Computed values

Crystal, System, Functional, Remark, Result
amorphous Al2O3 with 7.2 OH per nm², "reaction [C2H3O2]* + WCl5 → Cl* + [C2H3O2]WCl4* at a full inhibitor layer of acetic acid (bound by AcOH + OH* → C2H3O2* + H2O; 5.4 per nm²), less one molecule per cell,, 1.11 nm² cell", optB88-vdW//r2SCAN+rVV10, "not checked against measurements; from a constrained structure, not a true saddle; one patch of a glass that a learned potential made; the reference layer relaxed to a lower form; the slab has a lower form", ETS − E(separated reactants) 0.08 eV; activation energy from the adsorbed state 1.79 eV
clean (0001) facet of Ru, "reaction [C6H6N]* + AlMe3 → Me* + [C6H6N]AlMe2* (AlMe3 = trimethylaluminium) at a full inhibitor layer of aniline (bound by aniline → C6H6N* + ½ H2; 1.9 per nm²), 1.57 nm² supercell", rev-vdW-DF2//r2SCAN+rVV10, "not checked against measurements; a higher saddle may lie on the way; from a constrained structure, not a true saddle", ETS − E(separated reactants) -0.99 eV; activation energy from the adsorbed state 0.32 eV
"amorphous SiO2 after drying, with exposed, strained Si and a free OH coverage of 1.4 per nm²", "reaction Ru(tmm)(CO)3 → Ru(tmm)(CO)2* + CO (Ru(tmm)(CO)3 = tricarbonyl(trimethylenemethane)ruthenium) at a full inhibitor layer of aniline (bound by aniline → C6H6N* + H*; 1.4 per nm²), 1.45 nm² supercell", r2SCAN+rVV10, not checked against measurements; an unconfirmed saddle; one patch of a glass that a learned potential made; the slab has a lower form, "ETS − E(separated reactants) 1.14 eV; activation energy from the adsorbed state 1.82 eV; transition-state destabilization by the inhibitor (positive if raised), inhibited minus uninhibited surface at their respective best sites 0.00 eV"
clean (110) facet of W, "reaction SiH(NMe2)3 → Si(NMe2)3* + H* (SiH(NMe2)3 = tris(dimethylamino)silane) at a full inhibitor layer of butanethiol (bound by BuSH → C4H9* + S* + ½ H2; 2.7 per nm²), 1.48 nm² supercell", rev-vdW-DF2//r2SCAN+rVV10, not checked against measurements, ETS − E(separated reactants) 0.94 eV; activation energy from the adsorbed state 1.75 eV; ΔEr for forming the adsorbed products from the non-interacting reactants -0.54 eV
bare TiN(100) slab, "reaction Ru(EtCp)2 → C14H17Ru* + H* (by C-H scission, on the surface's metal atoms; Ru(EtCp)2 = bis(ethylcyclopentadienyl)ruthenium) at a full inhibitor layer of hexamethyldisilazane (bound by SiMe3(NHSiMe3) → Si2C6H18N* + ½ H2; 1.7 per nm²), less one molecule per cell,, 1.78 nm² supercell", optB88-vdW//r2SCAN+rVV10, "not checked against measurements; from a constrained structure, not a true saddle", "ETS − E(separated reactants) -0.35 eV; activation energy from the adsorbed state 1.15 eV; transition-state destabilization by the inhibitor (positive if raised), inhibited minus uninhibited surface at their respective best sites -0.57 eV"
amorphous Si3N4 with 4.3 NH2 and 4.3 NH per nm², "reaction N-H* + HfCp2Me2 → N-Hf(C5H5)2Me* + CH4 (HfCp2Me2 = bis(cyclopentadienyl)dimethylhafnium) at a full inhibitor layer of acetic acid (bound by AcOH + NH2* → C2H3O2* + NH3; 4.3 per nm²), 1.16 nm² cell", rev-vdW-DF2//r2SCAN+rVV10, "not checked against measurements; from a constrained structure, not a true saddle; its edge-sharing tetrahedra may be unusually reactive; one patch of a glass that a learned potential made; the slab has a lower form", "ETS − E(separated reactants) 1.22 eV; activation energy from the adsorbed state 1.97 eV; transition-state destabilization by the inhibitor (positive if raised), inhibited minus uninhibited surface at their respective best sites 1.05 eV"
"hydroxylated (-111) surface of monoclinic ZrO2, with 4.5 bridging OH groups per nm²", "reaction O-H* + SiMe3(NMe2) → O-SiMe3* + HNMe2 (SiMe3(NMe2) = (dimethylamino)trimethylsilane), 1.33 nm² supercell", optB88-vdW//r2SCAN+rVV10, r2SCAN+rVV10 missed its lab check on barriers, ETS − E(separated reactants) -0.36 eV
Si36O75H6 model of amorphous SiO2 with a 1:6 OH-to-Si ratio, "reaction Si-O + H2 → Si-H + H-O of one molecule with one Si-O bond, breaking one 1.64 Å bond, chosen for its low saddle-point energy, between an attacked Si with 4 O ligands and a leaving O linking 2 Si at an angle of 120°", r2SCAN on r2SCAN+rVV10 geometries, "barely checked against measurements; the glass is a bond-switching model; probably about 0.2 eV too low, to judge by coupled cluster on molecules", transition state energy ETS (referenced to the free gas and pristine glass) 2.22 eV; reaction barrier measured from the molecule's most stable state beside the bond 2.26 eV